Q: What does ωB97X-D3(BJ) give for gaseous MoO2S⁻ (doublet, anion of: dioxosulfidomolybdenum)?
A: The Mo–O interatomic distance (central atom to ligand) is 1.714 angstrom, the d(Mo–S) is 2.186 angstrom, the O–Mo–O angle is 118 deg and the ∠O–Mo–S is 121 deg.

Q: What does ωB97X-D3(BJ) give for gaseous MoO2F⁺ (singlet, cation of: fluorodioxomolybdenum)?
A: The Mo–O interatomic distance (central atom to ligand) is 1.631 angstrom, the d(Mo–F) is 1.804 angstrom, the ∠F–Mo–O is 111 deg and the O–Mo–O angle is 104 deg.

Q: What does ωB97X-D3(BJ) give for the gas-phase reaction MoO2Br2 + HOSiH2OSiH2OH → MoO(OSiH2OSiH2OH)(OH)Br2 (second reactant: a molecular model of a pair of neighbouring silanols; surface modeled: silica) (remark: the new group bends back onto the metal, which a surface may not allow)?
A: The length of the new molybdenum–oxygen bond in the reaction product is 1.85 angstrom, the BO_Mayer(Mo–O) of the new bond in the product is 0.95, the length of the new hydrogen–oxygen bond in the reaction product is 0.97 angstrom and the Hirshfeld charge at the Mo center of the product is 0.90 e.

Q: What does ωB97X-D3(BJ) give for the transition state of the gas-phase oxygen transfer MoOCl3 + CO → MoCl3 + CO2 (quartet path)?
A: The breaking molybdenum–oxygen bond distance is 1.90 angstrom, the Mayer bond order (MBO) of the Mo–O bond being broken is 0.95, the r_C–O (forming bond) is 1.90 angstrom and the forming-bond C-O Mayer BO is 0.30.

Q: What does ωB97X-D3(BJ) give for gaseous MoO2Br2⁻ (doublet, anion of: dibromodioxomolybdenum)?
A: The Mo–O interatomic distance (central atom to ligand) is 1.697 angstrom, the Mo–Br interatomic distance (central atom to ligand) is 2.494 angstrom, the Br–Mo–Br angle is 96 deg, the minimum Br-Mo-O angle is 110 deg, the widest angle at molybdenum between Mo–Br and Mo–O bonds is 111 deg and the O–Mo–O angle is 117 deg.

Q: What does ωB97X-D3(BJ) give for the gas-phase ligand exchange MoO2(acac)2 + AlH3 → MoH(O)2(acac) + AlH2(acac) (acac: acetylacetonate)?
A: The internuclear separation of the reacting Mo–O bond in the first reactant is 2.00 angstrom, the Mo-O Mayer BO (reacting bond, reactant 1) is 0.95, the Mo partial charge in the first reactant (Hirshfeld scheme) is 0.93 e, the d(Al–H) of the reacting bond in the second reactant is 1.59 angstrom, the Mayer's bond order for the reacting aluminum-hydrogen bond in the second-listed reactant is 0.95 and the Hirshfeld charge on Al in the second reactant is 0.49 e.

Task: estimate the ωB97X-D3(BJ) result for the gas-phase reaction MoCl5 + Si(OCH3)(OSiH3)3 → Mo(OSi(OSiH3)3)Cl4 + CH3Cl (second reactant: a molecular model of a methoxy group; surface modeled: silica).
Answer: length of the new molybdenum–oxygen bond in the first reaction product 1.76 angstrom, Mo–O Mayer bond order in the first product (new bond) 1.16, Hirshfeld partial charge on the Mo atom of the first product 0.75 e, new C–Cl bond length in the second product 1.77 angstrom, C-Cl Mayer BO (bond formed, product 2) 0.97 and Hirshfeld atomic charge of C in the second reaction product -0.08 e

Q: What does ωB97X-D3(BJ) give for gaseous MoO2Cl (name: chlorodioxomolybdenum)?
A: The Mo–O interatomic distance (central atom to ligand) is 1.670 angstrom, the d(Mo–Cl) is 2.259 angstrom, the ∠Cl–Mo–O is 119 deg and the O–Mo–O angle is 112 deg.

Task: estimate the ωB97X-D3(BJ) result for the gas-phase reaction MoOCl4 + Si(OH)(OSiH3)3 → MoO(OSi(OSiH3)3)Cl3 + HCl (second reactant: a molecular model of a lone silanol; surface modeled: silica) (remark: the new group bends back onto the metal, which a surface may not allow).
Answer: length of the new molybdenum–oxygen bond in the first reaction product 1.85 angstrom, Mo–O Mayer bond order in the first product (new bond) 1.04 and Hirshfeld partial charge on the Mo atom of the first product 0.88 e

Q: What does ωB97X-D3(BJ) give for gaseous MoOCl (name: chlorooxomolybdenum)?
A: The d(Mo–O) is 1.661 angstrom, the d(Mo–Cl) is 2.284 angstrom and the ∠Cl–Mo–O is 136 deg.

Task: estimate the PBE0-D3(BJ) result for gaseous MoOCl4.
Answer: distance from the central Mo to the ligand O atom 1.633 angstrom, distance from the central Mo to the ligand Cl atom 2.278 angstrom, partial charge on the central Mo from IAO population analysis 1.46 e and q_Bader(Mo), central atom 2.42 e

Task: estimate the ωB97X-D3(BJ) result for the reactant complex of the gas-phase oxygen transfer MoO3 + CO → MoO2 + CO2 (singlet).
Answer: r_Mo–O (bond cleaved in the reaction) 1.70 angstrom, molybdenum-oxygen bond order from Mayer analysis for the bond that the reaction breaks 1.84, distance between the C and O atoms that become bonded in the reaction 3.12 angstrom and bond order (Mayer) of the C–O bond formed on going from reactants to products 0.00

Task: estimate the PBE0-D3(BJ) result for gaseous MoO2Cl2(SMe2).
Answer: distance from the central Mo to the ligand O atom 1.673 angstrom, shortest Mo-Cl bond in the coordination sphere of the central atom 2.279 angstrom, longest center-to-ligand Mo-Cl distance 2.333 angstrom, distance from the central Mo to the ligand S atom 2.644 angstrom, partial charge on the central Mo from IAO population analysis 1.53 e and q_Bader(Mo), central atom 2.47 e

Q: What does ωB97X-D3(BJ) give for the gas-phase reaction MoO2Br2 + Si(OH)(NH2)3 → MoO2(OSi(NH2)3)Br + HBr (second reactant: a molecular model of a silanol on nitride; surface modeled: silicon nitride) (remark: the new group bends back onto the metal, which a surface may not allow)?
A: The length of the new molybdenum–oxygen bond in the first reaction product is 1.89 angstrom, the Mo–O Mayer bond order in the first product (new bond) is 0.86 and the Hirshfeld partial charge on the Mo atom of the first product is 0.89 e.

Q: What does ωB97X-D3(BJ) give for gaseous MoO2F⁻ (singlet, anion of: fluorodioxomolybdenum)?
A: The Mo–O interatomic distance (central atom to ligand) is 1.712 angstrom, the d(Mo–F) is 1.918 angstrom, the ∠F–Mo–O is 122 deg and the O–Mo–O angle is 116 deg.

Q: What does ωB97X-D3(BJ) give for gaseous Mo(OH)2⁺ (quartet, cation of: dihydroxomolybdenum)?
A: The Mo–O interatomic distance (central atom to ligand) is 1.794 angstrom and the O–Mo–O angle is 154 deg.